Computed values

When Mo(CO)6 adsorbed on a full inhibitor layer of trimethoxy(propyl)silane (bound by Si(nPr)(OMe)3 → SiC5H13O2* + CH2O* + ½ H2; 2.0 per nm²), less one molecule per cell, on bare W(110) (1.48 nm² cell) is calculated with transition-state theory on optB88-vdW//r2SCAN+rVV10 (remark: not checked against measurements; the reference layer relaxed to a lower form; with estimated vibrations), the activation energy of non-dissociative desorption at 250 °C (Arrhenius) is 0.92 eV, the common logarithm of k<sub>des</sub> in s⁻¹ for the molecularly adsorbed species leaving intact at 150 °C is 8.5, the common logarithm of k<sub>des</sub> in s⁻¹ for the molecularly adsorbed species leaving intact at 250 °C is 10.6 and the common logarithm of k<sub>des</sub> in s⁻¹ for the molecularly adsorbed species leaving intact at 350 °C is 12.0.
We ran transition-state theory on HSE06-D3(BJ)//r2SCAN+rVV10 on methoxo(methyl)bis(methylcyclopentadienyl)hafnium adsorbed on a full inhibitor layer of bis(dimethylamino)dimethylsilane (bound by SiMe2(NMe2)2 + H* → SiC4H12N* + C2H7N; 2.1 per nm²) on amorphous SiO2 with 4.1 OH per nm² (1.45 nm² cell) (remark: not checked against measurements; one patch of a glass that a learned potential made; the slab has a lower form; with estimated vibrations) and found that its activation energy of non-dissociative desorption at 250 °C (Arrhenius) is 0.90 eV, its common logarithm of k<sub>des</sub> in s⁻¹ for the molecularly adsorbed species leaving intact at 150 °C is 8.0, its common logarithm of k<sub>des</sub> in s⁻¹ for the molecularly adsorbed species leaving intact at 250 °C is 10.1 and its common logarithm of k<sub>des</sub> in s⁻¹ for the molecularly adsorbed species leaving intact at 350 °C is 11.5.